DFT results

r2SCAN predicts that Tl-doped SnO (10^17 cm⁻³) grown at 300 °C with an anion share of 1 (remark: an upper limit) has a log10 of the compensating charge density in cm⁻³ of 12.